bilayer of GaSe-type GaInS2 (S-Ga-In-S from the bottom) sliding from AbbA BaaB to AbbA CbbC stacking, stacking written from the bottom layer up, anion sites capitalized by r²SCAN+rVV10 (remark: not checked against measurements) → magnitude of the electrostatic potential step across a lone GaSe-type GaInS2 layer on this lattice 0.405 V, change in the electrostatic potential offset (upper vacuum plateau minus lower) -3.8 mV, magnitude of ΔP_2D/2 on switching (out-of-plane dipole per unit area) 0.017 pC/m, interlayer binding energy (in AbbA BaaB stacking) 15.20 meV/Å², per-cell sliding energy barrier out of AbbA BaaB stacking 16.82 meV per unit cell, sliding barrier per area (out of AbbA BaaB stacking) 1.411 meV/Å²